Calculated properties

Compound	Space group	Case	Method	Remark	Result
amorphous InGaZnO4	-	O atom (neighbours Ga at 1.85 Å (which has 4 O), In at 2.08 Å (3 O), In at 2.26 Å (6 O); 3.91 Å from the defect) at an O vacancy holding one H (charge -1; as H on metal; the missing O was bonded to 1 In and 3 Zn; nearest metals Zn at 1.7 Å, Zn at 1.9 Å, Zn at 2.6 Å, In at 3.1 Å and Ga at 3.3 Å)	HSE06 ΔSCF on r2SCAN geometries	not checked against measurements; a learned potential made the glass; metals trap two of the electrons, and in HSE06 such forms are almost never as stable as charge +1; without the cell's charged background, about 0.2 eV higher per unit of positive charge	ΔBE(O 1s) relative to the O mean in the defect-free film -1.03 eV
pristine Mo(110)	-	O atom (bonded to C, and to 2 Mo of the surface) of intact adsorbed CF3COOH, at a coverage of 0.89/nm²	RPBE ΔSCF on r2SCAN+rVV10 geometries	not checked against measurements	ΔBE(O 1s) vs. O bonded to C in CF3COOH(g) (adsorbate-free surface work function Φ added) -3.41 eV
a-GaZnO (Ga:Zn = 1:2)	-	O atom (neighbours Ga at 1.86 Å (which has 4 O), Zn at 1.97 Å (4 O), Zn at 2.01 Å (4 O), Zn at 2.34 Å (4 O); 1.54 Å from the defect) at an O vacancy (charge +2; the missing O was bonded to 2 Ga and 2 Zn; nearest metals Zn at 1.6 Å, Zn at 2.1 Å, Ga at 2.4 Å, Ga at 2.9 Å and Zn at 3.1 Å)	LAK ΔSCF on r2SCAN geometries	not checked against measurements; a learned potential made the glass; includes a lasting rearrangement of the glass; without the cell's charged background, about 0.2 eV higher per unit of positive charge	ΔBE(O 1s) relative to the O mean in the defect-free film 0.64 eV
amorphous 4:1:1 indium-gallium-zinc oxide	-	O atom (neighbours Zn at 1.99 Å (which has 3 O), In at 2.15 Å (6 O), In at 2.17 Å (6 O); 2.88 Å from the defect) at interstitial H (charge -1; as H on metal; nearest metals Zn at 1.6 Å, In at 1.8 Å, In at 3.0 Å, Ga at 3.2 Å and In at 3.2 Å)	r2SCAN ΔSCF	not checked against measurements; a learned potential made the glass; usually not the lowest form at this charge; without the cell's charged background, about 0.2 eV higher per unit of positive charge	ΔBE(O 1s) relative to the O mean in the defect-free film -0.62 eV
pristine Pt(111)	-	O atom (in C5MoO5; bonded to C; O-C 1.14 Å; one of 2 alike) of the adsorbed product of the step Mo(CO)6 → Mo(CO)5* + CO*, at a coverage of 0.94/nm²	r2SCAN ΔSCF on r2SCAN+rVV10 geometries	not checked against measurements; the program warned about the relaxation's electronic state; the product may have lower forms	O 1s XPS chemical shift (work function of the adsorbate-free surface added) from O bound to C in gas-phase molybdenum hexacarbonyl -1.97 eV; initial-state part of the O 1s shift (relative to O bonded to C in gaseous hexacarbonylmolybdenum, after adding the adsorbate-free surface's work function) 0.32 eV; final-state (screening) part of the O 1s shift (relative to O bonded to C in gaseous hexacarbonylmolybdenum, after adding the adsorbate-free surface's work function) -2.29 eV
amorphous In-Ga-Zn oxide (In:Ga:Zn = 1:3:2)	-	O atom (neighbours Ga at 1.85 Å (which has 4 O), Ga at 1.89 Å (4 O), Zn at 1.98 Å (4 O)), defect-free, quenched sample 1	HSE06 ΔSCF on r2SCAN geometries	not checked against measurements; a learned potential made the glass	ΔBE(O 1s) relative to the O mean in the defect-free film 0.11 eV
ordered Hf0.5Zr0.5O2	#7	pair made of a hydrogen interstitial defect and gallium replacing hafnium (H_i–Ga_Hf), polar orthorhombic phase, Hf and Zr in alternate (001) planes, charge -2, atom: O with 1 Ga at 1.97 Å, 2 Zr at 2.16 to 2.58 Å and 1 Hf at 2.28 Å, 2.0 Å from the defect	PBEsol ΔSCF on r2SCAN geometries	such values missed their lab check	ΔE_B(O 1s) relative to the same site in the perfect lattice -0.41 eV; O 1s core-level binding energy shift relative to the average over O sites in the perfect crystal -0.64 eV
rutile SnO2	-	vacant oxygen site (VO), charge 0, atom: O with 3 Sn at 2.07 to 2.08 Å, 2.9 Å from the defect	HSE06 ΔSCF on r2SCAN geometries	such values missed their lab check	O 1s XPS chemical shift relative to the defect-free host -0.05 eV
monoclinic-phase HfO2(001) capacitor with Ti3AlC(001) electrodes	-	O atom (bonded to 3 Hf at 2.04 to 2.21 Å; 3.1 Å from the defect's centre; 4.3 Å into the monoclinic HfO2(001) from the electrode's outer plane) at Al on Hf's site (2.8 Å into the monoclinic HfO2(001) from the electrode's outer plane) in a stack	r2SCAN ΔSCF	atoms' shifts narrowly missed their lab check; one small model of the interface; the stack's own moments are left out	ΔE_B(O 1s) relative to the same atom in the defect-free system -0.33 eV
(100)-oriented orthorhombic Hf0.5Zr0.5O2 on amorphous SiO2	-	O atom (bonded to 1 Zr at 1.94 Å and 1 Hf at 1.94 Å with an angle of 117°; 0.4 Å into the orthorhombic Hf0.5Zr0.5O2 from the interface) in a stack	r2SCAN ΔSCF on HSE06 geometries	atoms' shifts narrowly missed their lab check; one small model of the interface; the alloy is an ordered stand-in	O 1s core-level shift relative to the mean binding energy inside orthorhombic Hf0.5Zr0.5O2 -0.70 eV
TiN(001)/m-HfO2(010)/TiN(001) stack with 3.7 extra O atoms per nm²	-	O atom (bonded to 4 Hf at 2.09 to 2.50 Å; 4.6 Å into the monoclinic HfO2(010) from the electrode's outer plane) in a stack	r2SCAN ΔSCF	atoms' shifts narrowly missed their lab check; one small model of the interface; the shift's zero is unsure by a few tenths of an eV	O 1s peak shift towards higher binding energy from the average position in monoclinic HfO2(010) at 3 to 5.5 Å from the metal surface 0.06 eV
HfO2/SiO2 on strained Si0.75Ge0.25(001) with the in-plane lattice constant of Si	-	O atom (bonded to 3 Hf at 2.08 to 2.16 Å; 4.3 Å into the amorphous HfO2 from the SiO2/HfO2 interface nearest the channel's upper face) in a stack	PBEsol ΔSCF on HSE06 geometries	atoms' shifts narrowly missed their lab check; one small model of the interface; the alloy is an ordered stand-in; a final state kept from drawing electrons into an empty level; includes this model's interface dipole	O 1s core-electron binding-energy shift ΔE_b against the interior average of the amorphous SiO2 on the top face of the channel -1.58 eV; O 1s initial-state shift with respect to the average binding energy in the interior of the amorphous SiO2 on top of the channel -0.24 eV; final-state contribution to the O 1s core-level shift relative to the mean line inside the amorphous SiO2 on the upper face of the channel -1.34 eV
dried a-SiO2 with strained, exposed Si atoms and 1.4 free OH groups per nm²	-	O atom (bonded to C and Si, and to Si of the surface; O-C 1.44 Å, O-Si 1.92 Å, O-surface Si 1.75 Å) of intact adsorbed Si(nPr)(OMe)3, at a coverage of 0.69/nm²	r2SCAN ΔSCF on r2SCAN+rVV10 geometries	not checked against measurements; one small patch, and a learned potential made the glass; the surface is metastable, as it has a lower form	core-level O 1s binding-energy shift (relative to O bonded to C and Si in gaseous Si(nPr)(OMe)3) 1.58 eV; initial-state part of the O 1s shift (relative to O bonded to C and Si in gaseous Si(nPr)(OMe)3) 2.60 eV; final-state (screening) part of the O 1s shift (relative to O bonded to C and Si in gaseous Si(nPr)(OMe)3) -1.02 eV
TiN(001)/a-HfO2/a-SiO2/TiN(001) with 1.7 nm⁻² of excess O	-	O atom (bonded to 1 Al at 1.86 Å and 2 Hf at 2.07 to 2.09 Å; bonded to the added Al; 1.9 Å into the amorphous HfO2 from the electrode's outer plane) at Al on Ti's site (in the electrode's outer plane against the amorphous HfO2) in a stack	r2SCAN ΔSCF	atoms' shifts narrowly missed their lab check; one small model of the interface	ΔE_B(O 1s) relative to the same atom in the defect-free system 0.28 eV
amorphous In2O3	-	O atom (neighbours In at 2.05 Å (which has 4 O), In at 2.12 Å (6 O), In at 2.20 Å (5 O); 2.12 Å from the defect) at an O vacancy (charge +2; the missing O was bonded to 4 In; nearest metals In at 2.2 Å, In at 2.5 Å, In at 2.9 Å, In at 3.0 Å and In at 3.6 Å)	HSE06 ΔSCF on r2SCAN geometries	not checked against measurements; a learned potential made the glass; without the cell's charged background, about 0.2 eV higher per unit of positive charge	ΔBE(O 1s) relative to the O mean in the defect-free film 0.59 eV
hydroxylated monoclinic ZrO2(-111), with 4.5 bridging OH per nm²	-	O atom (in C6H18N3O3Zr; bonded to H and O; accepting an H bond from O, donating an H bond to O) of the adsorbed product of the step O-Zr(NMe2)3* + O3 → O-Zr(NMe2)2(NMeCH2-OOOH)* (earlier: Zr(NMe2)4 binds at O-H and loses NMe2 as HNMe2), coverage 0.75 per nm²	HSE06 ΔSCF on r2SCAN+rVV10 geometries	not checked against measurements; the product may have lower forms; less sure, as electrons probably drifted into a level that the hole pulls down	O 1s core-level shift (CLS) from O bonded to O in the free O3 molecule -2.79 eV